With LAK on r²SCAN geometries, we obtain for an O atom (bonded to 2 In and 2 Zn; 3.62 Å from the defect) at interstitial H (charge -1; as a hydroxyl; nearest metals Zn at 2.6 Å, In at 2.8 Å, In at 2.8 Å, Zn at 2.9 Å and Zn at 3.1 Å) in amorphous InGaZnO₄ with a low mass density of 4.75 g cm⁻³ (remark: such values missed their lab check; a learned potential made the glass; it may ionize in a larger cell; metals trap two of the electrons, and in HSE06 such forms are almost never as stable as charge +1) a ¹⁷O quadrupole coupling constant (C_Q) of 3.30 MHz.

Calculations on Ti at the coincidence interface of Mo(110) with Ta-terminated WC-type TaN(0001) (one solute atom per 1.05 nm², matched at 15:14 surface cells, rotated by 0.4°, TaN strained by 1.4% and -0.7%) with r2SCAN (remark: this method missed its lab check; an idealized interface, with no sites tried inside the TaN; the host has moments that may be an artifact) yield a change in ideal work of separation per segregant atom, Rice-Wang thermodynamic model, segregant on the TaN fracture surface (negative if embrittling) of 0.38 eV and a segregation-induced change in W_sep per unit area (solute staying on the TaN fracture surface) of 0.06 J m⁻².

With transition-state theory on r²SCAN+rVV10, we obtain for the reaction benzotriazole → C6H4N3* + H* (by N-H scission, opening one of the surface's Si-O bonds) on amorphous SiO2 with 4.1 OH per nm² (1.45 nm² cell, gas at 10 Pa) (remark: this method missed its lab check on sticking probabilities; one patch of a glass that a learned potential made; the product can fall back, so it assumes a further step that takes 1 s; the slab has a lower form; with estimated vibrations) a common logarithm of the net per-site reaction rate in s⁻¹ at 150 °C, competition from other reactions ignored of -11.1, a common logarithm of the net per-site reaction rate in s⁻¹ at 250 °C, competition from other reactions ignored of -10.6, a common logarithm of the net per-site reaction rate in s⁻¹ at 350 °C, competition from other reactions ignored of -11.3 and a common logarithm of the net per-site reaction rate in s⁻¹ at 450 °C, competition from other reactions ignored of -11.8.

With a mean-field microkinetic model on r²SCAN+rVV10//rev-vdW-DF2 (worse than guessing on published processes), we obtain for thermal atomic layer deposition of TiAl on the Al-terminated (110) surface of γ-TiAl by sequential exposure to TiF₄ and AlH(CH₃)₂ (doses: 10 Pa for 2 s then 100 Pa for 10 s, with 5 s purges) (remark: this model missed its lab check; some by-products' volatility is assumed; saturation is unsure, as dense layers rebuild the surface; the slab's lower magnetic state isn't used; the cycles deposit an excess of the co-reactant's metal, off the film's composition, with solid TiC favoured; the amount may depend on the film's assumed reach; the co-reactant alone keeps depositing its own metal; the outcome rests on a by-product's vapour pressure, which is very unsure) a net growth per cycle of aluminum at a deposition temperature of 400 °C of 630 atoms/nm² and a net growth per cycle of titanium at a deposition temperature of 400 °C of 5.4 atoms/nm².

With ωB97M-V//r²SCAN+rVV10, we obtain for the reaction SiH4(g) + H* → SiH3* + H2(g) (exchange with a surface group; the molecule's H atom bonds to the surface group's H atom, and the rest of the molecule stays on the surface) at a surface N atom on AlN(0001̄) surface with hydrogen adatoms (H on 3 of every 4 surface atoms, 1.00 nm² slab cell) (remark: not checked against measurements) an adsorption energy of the reactant before it reacts (negative values mean binding) of -0.43 eV, a reaction energy after desorption of the gaseous product, relative to the separated reactants of -0.33 eV, a pre-desorption reaction energy, from separated reactants to adsorbed products of -0.45 eV and a ΔE_des of the gaseous product of 0.12 eV.

Calculations on lone Co atom on a substrate-free pristine GaS single layer with HSE06+rVV10 on r²SCAN+rVV10 geometries (remark: not checked against measurements; a trap on the path costs more to leave) yield an energy barrier for passing through the monolayer from the landing site of 0.38 eV.

Calculations on a Zn atom (neighbours O at 1.89, 1.91 and 1.98 Å; H at 1.67 Å; nearest metal Zn at 3.06 Å; 1.67 Å from the defect) at interstitial H (charge -1; as H on metal; nearest metals Zn at 1.7 Å, In at 1.9 Å, Zn at 2.7 Å, Ga at 2.9 Å and Zn at 3.4 Å) in amorphous oxide with a metal composition of In:Ga:Zn = 1:1:2 with HSE06 ΔSCF on r²SCAN geometries (remark: not checked against measurements; a learned potential made the glass; usually not the lowest form at this charge; includes a lasting rearrangement of the glass; without the cell's charged background, about 0.2 eV higher per unit of positive charge) yield a Zn 2p XPS binding energy shift vs. the mean over Zn atoms in the defect-free film of -0.04 eV.

With r²SCAN+rVV10, we obtain for 4H hexagonal CaZrO3 (stress-free, space group P31c) (remark: not checked against measurements; the 4H hexagonal cell's phonons weren't tested) a smallest lattice constant of 5.657 Å, a second-largest lattice parameter of 5.657 Å, a longest lattice parameter of 10.103 Å, a volume per f.u. of 69.99 Å³ and a maximum deviation of the atoms from their ideal crystallographic positions of 1.27 Å.